Calculations on the gas-phase reaction Si(OCH3)3(CH2CH2CH3) + Si(NH2)4 → Si(NH2)(OCH3)2(CH2CH2CH3) + Si(NH2)3(OCH3) (second reactant: a molecular model of an amino group; surface modeled: silicon nitride) with ωB97M-V//ωB97X-D3(BJ) (remark: not checked against measurements) yield a ΔHr(T = 298 K) of 0.7 kJ/mol, a Gibbs free energy of the products relative to the reactants at 100 °C and 1 bar of -13.4 kJ/mol, a Gibbs free energy of the products relative to the reactants at 200 °C and 1 bar of -17.1 kJ/mol, a Gibbs free energy of the products relative to the reactants at 300 °C and 1 bar of -20.8 kJ/mol and a Gibbs free energy of the products relative to the reactants at 400 °C and 1 bar of -24.5 kJ/mol. With RPBE//r2SCAN+rVV10, we obtain for the reaction HBr(g) → Br(surface) + 1/2 H2(g) on initially bare Si0.5Ge0.5(100), with buckled dimers (p(2×2)), after adsorbing 3.3 Br per nm² (1.23 nm² cell) (remark: r2SCAN+rVV10 missed its lab check on metals; one random arrangement of the alloy) a mean ΔE_rxn from zero up to this coverage of -1.31 eV. Calculations on a bilayer of PtSSe (S-Pt-Se from the bottom) on H-MoTe2 in AbA BaC stacking (sites lettered from the bottom, anions in capitals, strained to a common lattice) with HSE06 on r2SCAN+rVV10 geometries (remark: not checked against measurements) yield a K-point valence band edge referenced to the upper vacuum level of -4.707 eV, a proportion of the valence-band-edge state localised in layer 1 from the bottom of 99 %, a proportion of the valence-band-edge state localised in layer 2 from the bottom of 1 %, a CBM energy at 0.73 of the distance from Γ to K, referenced to the top-surface vacuum level of -3.920 eV, a fraction of the CBM state localized on layer 1 from the bottom of 5 % and a fraction of the CBM state localized on layer 2 from the bottom of 95 %. With RPBE//r2SCAN+rVV10, we obtain for the etch step *Ga + *NH2 + HBr(g) → *Ga-Br + NH3(g) (HBr turning NH2 into NH3) on NH₂- and H-covered (101̄0) face of GaN (one NH₂ on each topmost gallium, one H on each topmost nitrogen) (0.99 nm² cell) (remark: not checked against measurements) a relative energy of the separated products (separated reactants = 0) of -0.94 eV and a net energy change from separated reactants to separated products at the best site located of -1.09 eV. Calculations on a Ga atom (bonded to 4 O at 1.81 to 1.91 Å) in amorphous indium gallium zinc oxide with an atomic ratio of In:Ga:Zn = 4:2:3 (defect-free, quenched sample 4) with LAK on r2SCAN geometries (remark: such values missed their lab check; a learned potential made the glass) yield a ⁷¹Ga quadrupole coupling constant (C_Q) of 17.8 MHz. With optB88-vdW//rev-vdW-DF2, we obtain for the elementary step RhH(CO)₂* + * → Rh(CO)₂* + H* on Rh(111) (remark: the same calculation in rev-vdW-DF2 missed its lab check) an intrinsic activation energy of the surface step, from the adsorbed reactant of 0.19 eV. With PW6B95-D3(BJ)//ωB97X-D3(BJ), we obtain for the oxidative addition reaction Pt(CH₃)₂ + CH₃OH → PtH(CH₃O)(CH₃)₂ in the gas phase (remark: the same calculation in ωB97M-V missed its lab check on transition metals' reaction enthalpies) a ΔHr(T = 298 K) of 7.1 kJ/mol. With B3LYP-D4/C-PCM, we obtain for the intermediate in the aqueous cleavage of the Si-H bond of SiH(SiH3)2-H (a cluster model of silicon) by HF (3 further explicit waters, etchant at 1 mol/L, associative path; at this point: adduct) a Si(central)–H(leaving) bond length of 1.491 Å, an interatomic distance between Si and F in the new bond of 1.945 Å and an angle between the newly formed bond and the leaving-group bond of 86 degrees. With r2SCAN+rVV10, we obtain for a single copper adatom on Ru(0001) whose surface layer is a quarter Ti (remark: the added element's arrangement is assumed) a shortest distance to an Ru atom at the transition state of the lowest-barrier hop of 2.37 Å, a height h at the TS of the most favorable hop, above the top atom of the clean surface of 1.90 Å, a net atomic charge from Bader analysis at the saddle of the easiest hop of -0.11 e and an adatom local spin magnetic moment, magnitude, by Hirshfeld analysis at the saddle of the minimum-barrier hop of 0.00 μB. With scalar-relativistic PBE0, we obtain for a pair of neutral Te and W atoms in vacuum (lowest electronic state found, relative to the separate atoms) (remark: not checked against measurements; lacks spin-orbit coupling, which matters here) a potential energy of interaction with the atoms 1.8 Å apart of 7.491 eV, a potential energy of interaction with the atoms 2 Å apart of 0.635 eV, a potential energy of interaction with the atoms 2.2 Å apart of -2.142 eV and a potential energy of interaction with the atoms 2.4 Å apart of -3.033 eV. With r²SCAN, we obtain for substitutional Si on the Al site paired with a native N interstitial in wurtzite AlN (P6₃mc) (in its lowest form at each charge) (remark: not checked against measurements) a V_rel (q = 0) of 7.1 Å³, a rate of change of formation energy with (001) in-plane biaxial tensile strain at charge 0 of -194 meV/%, a lowest slope of formation energy vs. tensile strain among defect orientations, uniaxial stress along [100], charge 0 of -119 meV/% and a rate of change of the formation energy with uniaxial-stress tensile strain along [100], q = 0, highest value over orientations of 29 meV/%. Calculations on (CH₃)₃CN-covered Si-terminated Mo₅Si₃(110) (1.68 nm² cell) with rev-vdW-DF2 yield a work function at a coverage of 4.2 per nm² of 3.06 eV and a q_Bader per adsorbate (average, 4.2 nm⁻²) of -1.38 e. Calculations on the reaction of the OH⁻ ion with Si(GeH₃)₂F-H (a cluster model of SiGe) in water that breaks the Si-H bond (3 further explicit waters, etchant at 1 mol/L, associative path) with PBE0-D3(BJ)/SMD//B3LYP-D4 (remark: this method missed its lab check) yield a Δ‡G at 25 °C (greatest increase from the reactants or any preceding local minimum) of 50.4 kJ/mol and a log10 k (Eyring, per bond, k in s⁻¹, 25 °C, 1 M etchant) of 4.0. Calculations on the gas-phase reaction SnF4(NH2Me) → SnF4 + MeNH2 with a collision-limit estimate on ωB97M(2)//PBE0-D3(BJ) (remark: not checked against measurements) yield a log10 of an upper bound on the high-pressure rate constant in s⁻¹ at 200 °C of 3.4, a log10 of an upper bound on the high-pressure rate constant in s⁻¹ at 300 °C of 5.9 and a log10 of an upper bound on the high-pressure rate constant in s⁻¹ at 400 °C of 7.6. With HSE06 ΔSCF on r2SCAN+rVV10 geometries, we obtain for a Cl atom (in ClMoO2; bonded to Mo, and to Ti of the surface) of the adsorbed product of the step MoO2Cl2 → MoO2Cl* + Cl* on bare anatase TiO2(101) (coverage 0.86 per nm²) (remark: not checked against measurements; the product may have lower forms) a Cl 2p3/2 core-level shift with respect to Mo-bound Cl in gaseous MoO₂Cl₂ of -1.33 eV. Calculations on XeF₂(ads) on a-InGaZnO₄, OH site density 6.9 /nm² (coverage 0.86 per nm², intact) with r2SCAN+rVV10 (remark: one small patch, and a learned potential made the glass; the surface is metastable, as it has a lower form; at best metastable, as a reacted form is lower in r2SCAN+rVV10) yield a deformation energy of the substrate of 0.16 eV, an adsorbate distortion energy of 0.01 eV, an interaction energy of the deformed adsorbate and surface of -0.91 eV, a nonlocal dispersion contribution to the adsorption energy of -0.25 eV, a ΔZPE_ads of 0.01 eV and an ω_max of the adsorbate (harmonic) of 511 cm^-1.